[a learned potential, on a structure that it relaxed and DFT didn't] Y3Co2Te2 (P-3m1), partner: Mg(0001): work of adhesion to Mg(0001) from a machine-learning potential (structure relaxed with the potential, not with DFT) = 1.42 J m-2